First-principles data

formula  space group  case  theory  remark  surface energy [J m⁻²]
orthorhombic intermetallic MoRuAl4  Cmmm, No. 65  (100) facet, film 9.0 angstroms in thickness  LDA  doubtful: it includes the strain energy of another functional's geometry  1.85